According to DFT (r2SCAN), substitutional Tl on the In site (Tl_In) in Ba2AuInO4 (space group P4/mmm, No. 123) (1 in 4) has a ΔE_sub of 3.1 eV. At the r2SCAN+rVV10 level, Ni substituting for Fe in La2FeIn8 (space group P4/mmm) (1 in 4) (remark: not the ground state; doubtful) shows a cell spin magnetic moment of 7.264 μB. According to DFT (PBEsol), a Zr2CoSi2(010) slab (space group C2/m, No. 12) (3.8 Å film) has a WF of 4.3 eV. According to DFT (PBEsol), a neutral missing Sr atom (v_Sr) (13-fold site) in Sr2Au3Bi (space group Fmmm, No. 69) (36-atom cell, from the pure elements) has an E_f of 3.5 eV. According to PBEsol+DMFT, a neutral Mn vacancy in Mn6CN2 (space group P-31m) (27-atom cell) has a maximum dynamically screened moment of a d shell in the paramagnetic state of 2.902 μB and a max. instantaneous d moment of 3.263 μB. At the DFT (PBEsol) level, the (110) surface of Cu2HgGeS2Te2 (space group Fmm2) (5.8 Å film) shows a surface energy γ of 0.3 J/m². At the hybrid DFT (HSE06) level, substitutional Ir on the Nb site (Ir_Nb) (6-fold site) in Ba5Nb4O15 (space group P-3m1, No. 164) (1 in 4) (remark: doubtful: it includes the strain energy of another functional's geometry) shows a ΔE_sub of 8.7 eV. According to HSE06+D3(BJ), substitutional Ta on the Ga site (Ta_Ga) in GaS (space group R-3m, No. 166) (1 in 14) (remark: doubtful: it includes the strain energy of another functional's geometry) has a ΔE_sub of 2.5 eV. According to DFT-LDA, the (010) surface of Nb2WRuO8 (space group Cmmm) (6.9 Å film) has a WF of 5.2 eV. According to B1WC, substitutional Pb on the Cd site (Pb_Cd) in stannite Cu2CdGeSe4 (space group I-42m, No. 121) (1 in 4) has a calculated largest energy gap near the Fermi level of 0.398 eV and a calculated gap between the highest occupied and lowest unoccupied levels of 0.398 eV. In the lab, undoped Cu2CdGeSe4 (α, stannite type, I-42m) shows a band gap of 1.2 eV. According to PET-MAD-S 1.6 (machine-learned potential), Zr8Pd5Pt3Sn2Ge2Si4 (space group Cm, No. 8) has a mean atomic volume of 20 Å³/atom. According to DFT-LDA, a LiUN2(001) slab (space group I4_1/amd, No. 141) (5.5 Å film) has a net magnetization of 0.2 Bohr magnetons per atom. At the rev-vdW-DF2 level, a neutral missing Ga atom (v_Ga) in TiIrRhGa (space group I-4m2, No. 119) (32-atom cell, from the pure elements) (remark: doubtful: it includes the strain energy of another functional's geometry) shows an E_f of 2.7 eV. At the BEEF-vdW level, substitutional Al on the Zn site (Al_Zn) in Cu3Zn (space group P6_3/mmc, No. 194) (1 in 6) (remark: doubtful) shows an average DOS within approximately ±0.4 eV of the Fermi level of 0.263 states/eV per atom. According to DFT (r2SCAN), a Sc3RuPt2(110) slab (space group P4/mmm, No. 123) (9.3 Å film) has a WF of 3.9 eV. According to DFT (r2SCAN), a ScCo4Sn2Ge4(100) slab (space group I-42m, No. 121) (9.7 Å film) has a mean nearest-neighbour (NN) spacing of 2.369 Å, a slab thickness d between the centres of the outermost atoms of 8.563 Å and a minimum atomic pair distance r_min of 2.258 Å.